{"compound": "Si-O bond-breaking step in wet etching of Hf silicate by aqueous HF (cluster model Si(OH)3-OHf(OH)3)", "system": "1 M etchant, 3 more waters treated explicitly, associative channel", "method": "ωB97M-V/C-PCM//B3LYP-D4", "remark": "this method missed its lab check; the change with temperature is unreliable; the metal has fewer neighbors than in many solids, so may react far more easily than its film; the metal may hold too few waters; forms with a further bridge, which can be much lower, were left out", "log10 of the Eyring rate constant per bond (s⁻¹) at 80 °C and 1 M etchant": 4.3}
{"compound": "HF-induced aluminum–nitrogen bond cleavage in [Al(OH)3–NH2]⁻(aq) (a molecular model of AlN under basic conditions)", "system": "1 M etchant, 3 more waters treated explicitly, bond from the metal to the incoming group forms first", "method": "LC-ωPBE-D3(BJ)/SMD//B3LYP-D4", "remark": "this method missed its lab check; the change with temperature is unreliable; the metal has fewer neighbors than in many solids, so may react far more easily than its film; the metal may hold too few waters; ωB97M-V's barriers on metals are below measured ones", "log10 of the Eyring rate constant per bond (s⁻¹) at 80 °C and 1 M etchant": 10.6}
{"compound": "aqueous cleavage of the Si-O bond of Si(OSiH3)2(SiH3)-OSiH3 (a cluster model of silicon's native oxide) by OH⁻", "system": "1 M etchant, 3 more waters treated explicitly, associative channel", "method": "r2SCAN-D4/SMD//B3LYP-D4", "remark": "this method missed its lab check; the change with temperature is unreliable", "log10 of the Eyring rate constant per bond (s⁻¹) at 80 °C and 1 M etchant": 5.2}
{"compound": "phosphorus–oxygen bond rupture in a cluster model of P2O5–SiO2 glass, PO(OH)2-OSi(OH)3, on reaction with the OH⁻ anion in aqueous media", "system": "extra explicit H2O: 3, etchant: 1 mol/L, pathway: direct, no adduct", "method": "r2SCAN-D4/SMD//B3LYP-D4", "remark": "this method missed its lab check; the change with temperature is unreliable", "log10 of the Eyring rate constant per bond (s⁻¹) at 80 °C and 1 M etchant": -5.1}
{"compound": "aqueous Si-N acid hydrolysis of Si(NH2)F2-N(SiH3)2 (SiN cluster model) with H3O⁺", "system": "1 M etchant, 3 more waters treated explicitly, associative channel", "method": "LC-ωPBE-D3(BJ)/SMD//B3LYP-D4", "remark": "this method missed its lab check; the change with temperature is unreliable; ωB97M-V's Si-N barriers are far below those from measured etch rates", "log10 of the Eyring rate constant per bond (s⁻¹) at 80 °C and 1 M etchant": 5.6, "log10 of the Eyring rate constant per bond (s⁻¹) at 160 °C and 1 M etchant": 5.1}
{"compound": "aqueous Si–Si oxidation with HO2⁻ as the oxidant at the Si(OH)2-Si edge unit of a Si(100) cluster model (ten-atom Si cage, dangling bonds saturated with hydrogen)", "system": "with 3 extra water molecules treated explicitly, 1 mol L⁻¹ etchant, oxidation via a multistep mechanism", "method": "PBE0-D3(BJ)/SMD//B3LYP-D4", "remark": "this method missed its lab check; the change with temperature is unreliable", "log10 of the Eyring rate constant per bond (s⁻¹) at 80 °C and 1 M etchant": 6.6}
{"compound": "oxidative reaction of CH3C(O)OOH with the Ge–Ge linkage of GeH(GeH3)F–GeH3 (a molecular model of germanium) in aqueous medium", "system": "with 3 extra water molecules treated explicitly, 1 mol L⁻¹ etchant, oxidation via a multistep mechanism", "method": "r2SCAN-D4/SMD//B3LYP-D4", "remark": "this method missed its lab check; the change with temperature is unreliable; ωB97M-V's barriers for Ge and SiGe are far above those from measured etch rates", "log10 of the Eyring rate constant per bond (s⁻¹) at 80 °C and 1 M etchant": 0.9}
{"compound": "the aqueous cleavage of the Sn-O bond of Sn(OH)3-OZn(OH)(H2O)2 (a cluster model of an oxide of In, Ga, Zn or Sn, such as IGZO or ITO) by HCl", "system": "3 further explicit waters, etchant at 1 mol/L, its parts already together, a path on which the metal first binds the new group", "method": "ωB97M-V/C-PCM//B3LYP-D4", "remark": "this method missed its lab check; the change with temperature is unreliable; the metal has fewer neighbors than in many solids, so may react far more easily than its film; the metal may hold too few waters; ωB97M-V's barriers on metals are below measured ones; forms with a further bridge, which can be much lower, were left out", "log10 of the Eyring rate constant per bond (s⁻¹) at 80 °C and 1 M preassociated etchant": 3.2}
{"compound": "aqueous reaction between the OH⁻ anion and SiH(SiH3)2-H (a cluster analogue of silicon) that breaks the Si–H bond", "system": "1 M etchant, 3 more waters treated explicitly, associative channel", "method": "ωB97M-V/C-PCM//B3LYP-D4", "remark": "this method missed its lab check; the change with temperature is unreliable", "log10 of the Eyring rate constant per bond (s⁻¹) at 80 °C and 1 M etchant": 1.6}
{"compound": "rupture of the B–O linkage in [B(OH)F2-OSiH3]⁻, a molecular cluster model of borosilicate glass, on reaction with OH⁻ under aqueous conditions", "system": "dissociative reaction path, 1 M etchant, 3 added explicit waters", "method": "DLPNO-CCSD(T)/CBS//B3LYP-D4 plus ωB97M-V/SMD solvation", "remark": "this method missed its lab check; the change with temperature is unreliable; continuum solvation is poor at so high a charge", "log10 of the Eyring rate constant per bond (s⁻¹) at 80 °C and 1 M etchant": -2.8}
{"compound": "the aqueous cleavage of the Si-N bond of Si(NH2)-NH at a corner of the cage Si4(NH)6, whose other corners bear H (a cluster model of silicon nitride) by HF2⁻", "system": "3 further explicit waters, etchant at 1 mol/L, associative path", "method": "ωB97M-V/C-PCM//B3LYP-D4", "remark": "this method missed its lab check; the change with temperature is unreliable; ωB97M-V's Si-N barriers are far below those from measured etch rates", "log10 of the Eyring rate constant per bond (s⁻¹) at 80 °C and 1 M etchant": 2.4}
{"compound": "the aqueous cleavage of the Ge-Si bond of GeF3-SiH3 (a cluster model of SiGe) by OH⁻", "system": "3 further explicit waters, etchant at 1 mol/L, associative path", "method": "r2SCAN-D4/SMD//B3LYP-D4", "remark": "this method missed its lab check; the change with temperature is unreliable; ωB97M-V's barriers for Ge and SiGe are far above those from measured etch rates", "log10 of the Eyring rate constant per bond (s⁻¹) at 80 °C and 1 M etchant": -8.1}
{"compound": "OH⁻ attack on an InCl2(H2O)-AsH2 cluster representing InAs with In–As bond rupture in aqueous medium", "system": "1 M etchant, +3 explicit H2O, hydrolytic cleavage", "method": "r2SCAN-D4/SMD//B3LYP-D4", "remark": "this method missed its lab check; the change with temperature is unreliable; the metal has fewer neighbors than in many solids, so may react far more easily than its film; the metal may hold too few waters; ωB97M-V's barriers on metals are below measured ones", "log10 of the Eyring rate constant per bond (s⁻¹) at 80 °C and 1 M etchant": -2.0}
{"compound": "the aqueous cleavage of the Si-O bond of Si(OH)3-OSiH3 (a cluster model of SiO2) by OH⁻", "system": "no further explicit waters, etchant at 1 mol/L, associative path", "method": "LC-ωPBE-D3(BJ)/SMD//B3LYP-D4", "remark": "this method missed its lab check; the change with temperature is unreliable; with so few waters the separated reactants lie too high, so the etchant seems too reactive", "log10 of the Eyring rate constant per bond (s⁻¹) at 80 °C and 1 M etchant": 4.1}
{"compound": "cleavage of the Si–Si bond in the Si cluster model SiH2F-SiH3 by aqueous HF2⁻", "system": "1 M etchant, 3 more waters treated explicitly, associative channel", "method": "DLPNO-CCSD(T)/CBS//B3LYP-D4 plus ωB97M-V/SMD solvation", "remark": "this method missed its lab check; the change with temperature is unreliable", "log10 of the Eyring rate constant per bond (s⁻¹) at 80 °C and 1 M etchant": 0.7}
{"compound": "the aqueous cleavage of the Si-N bond of Si(OSiH3)2(NH2)-NHSiH3 (a cluster model of silicon oxynitride) by OH⁻", "system": "3 further explicit waters, etchant at 1 mol/L, associative path", "method": "LC-ωPBE-D3(BJ)/SMD//B3LYP-D4", "remark": "this method missed its lab check; the change with temperature is unreliable; probably overstates the barrier, as another protonated group would leave first; ωB97M-V's Si-N barriers are far below those from measured etch rates", "log10 of the Eyring rate constant per bond (s⁻¹) at 80 °C and 1 M etchant": 2.9}
{"compound": "Si–O scission (cluster: Si(CH3)3-OSiH3, model for: low-k SiCOH, etchant: aq. HF with H3O⁺)", "system": "reactants plus 3 explicit H2O, preformed etchant complex conc. 1 M, direct non-adduct route", "method": "PBE0-D3(BJ)/SMD//B3LYP-D4", "remark": "this method missed its lab check; the change with temperature is unreliable", "log10 of the Eyring rate constant per bond (s⁻¹) at 80 °C and 1 M preassociated etchant": -1.4}
{"compound": "the aqueous cleavage of the Ga-O bond of Ga(OH)2(H2O)-OGa(OH)2(H2O) (a cluster model of Ga2O3) by H2SO4", "system": "3 further explicit waters, etchant at 1 mol/L, its parts already together, a path on which the metal first binds the new group", "method": "LC-ωPBE-D3(BJ)/SMD//B3LYP-D4", "remark": "this method missed its lab check; the change with temperature is unreliable; the metal has fewer neighbors than in many solids, so may react far more easily than its film; the metal may hold too few waters; ωB97M-V's barriers on metals are below measured ones; forms with a further bridge, which can be much lower, were left out", "log10 of the Eyring rate constant per bond (s⁻¹) at 80 °C and 1 M preassociated etchant": 4.2, "log10 of the Eyring rate constant per bond (s⁻¹) at 160 °C and 1 M preassociated etchant": 5.7}
{"compound": "wet-etch step in which HF2⁻(aq) breaks the Si-Si bond of SiH(GeH3)2-SiH3 (cluster model of SiGe)", "system": "1 M etchant, 3 more waters treated explicitly, associative channel", "method": "ωB97M-V/C-PCM//B3LYP-D4", "remark": "this method missed its lab check; the change with temperature is unreliable", "log10 of the Eyring rate constant per bond (s⁻¹) at 80 °C and 1 M etchant": -5.6}
{"compound": "aqueous oxidation of the Si-C bond of Si(OSiH3)3-CH3 (a cluster model of a low-k organosilicate) by HO2⁻", "system": "with 3 extra water molecules treated explicitly, 1 mol L⁻¹ etchant, oxidation via a multistep mechanism", "method": "PBE0-D3(BJ)/SMD//B3LYP-D4", "remark": "this method missed its lab check; the change with temperature is unreliable", "log10 of the Eyring rate constant per bond (s⁻¹) at 80 °C and 1 M etchant": -3.9}
{"compound": "water attack on cluster-modeled GaP (GaCl2(H2O)-PH2) with Ga-P bond rupture in aqueous solution", "system": "3 extra explicit H2O, pure water, hydrolysis reaction", "method": "PBE0-D3(BJ)/SMD//B3LYP-D4", "remark": "this method missed its lab check; the change with temperature is unreliable; the metal has fewer neighbors than in many solids, so may react far more easily than its film; the metal may hold too few waters; ωB97M-V's barriers on metals are below measured ones", "log10 of the Eyring rate constant per bond (s⁻¹) in pure water at 80 °C": 5.2, "log10 of the Eyring rate constant per bond (s⁻¹) in pure water at 160 °C": 5.4}
{"compound": "Si–N bond-breaking reaction between H3PO4 and Si(NHSiH3)3-NH2 (silicon nitride in the cluster approximation) under aqueous conditions", "system": "1 M etchant, 3 more waters treated explicitly, associative channel", "method": "ωB97M-V/C-PCM//B3LYP-D4", "remark": "this method missed its lab check; the change with temperature is unreliable; ωB97M-V's Si-N barriers are far below those from measured etch rates", "log10 of the Eyring rate constant per bond (s⁻¹) at 80 °C and 1 M etchant": 6.4, "log10 of the Eyring rate constant per bond (s⁻¹) at 160 °C and 1 M etchant": 5.7}
{"compound": "Si-H cleavage reaction between the OH⁻ anion and SiGe in aqueous media (cluster model: SiH2(GeH3)-H)", "system": "1 M etchant, 3 more waters treated explicitly, associative channel", "method": "ωB97M-V/C-PCM//B3LYP-D4", "remark": "this method missed its lab check; the change with temperature is unreliable", "log10 of the Eyring rate constant per bond (s⁻¹) at 80 °C and 1 M etchant": 1.8}
{"compound": "HF2⁻ attack on a SiH(OH)2-GeH3 cluster representing SiGe with Si–Ge bond rupture in aqueous medium", "system": "1 M etchant, 3 more waters treated explicitly, associative channel", "method": "LC-ωPBE-D3(BJ)/SMD//B3LYP-D4", "remark": "this method missed its lab check; the change with temperature is unreliable; ωB97M-V's barriers for Ge and SiGe are far above those from measured etch rates", "log10 of the Eyring rate constant per bond (s⁻¹) at 80 °C and 1 M etchant": 2.8}